According to PBEsol (partly with r2SCAN force constants) + T-matrix and Boltzmann transport, lithium in an interstitial position (Li<sub>i</sub>) in 3C-SiC (1×10²⁰ cm⁻³ of defects in the +1 charge state, neglecting phonon-carrier scattering) (remark: the same calculation in r2SCAN missed its lab check on dopants that give free carriers; the defect's scattering is probably a little low) has an average inverse relaxation time for phonon-defect scattering at 2 THz (force-constant change ΔK only) of 0.043 ns⁻¹, an average inverse relaxation time for phonon-defect scattering at 3 THz (force-constant change ΔK only) of 0.25 ns⁻¹, an average inverse relaxation time for phonon-defect scattering at 4 THz (force-constant change ΔK only) of 0.86 ns⁻¹, an average inverse relaxation time for phonon-defect scattering at 6 THz (force-constant change ΔK only) of 4.7 ns⁻¹, an average inverse relaxation time for phonon-defect scattering at 8 THz (force-constant change ΔK only) of 25 ns⁻¹ and an average inverse relaxation time for phonon-defect scattering at 12 THz (force-constant change ΔK only) of 52 ns⁻¹.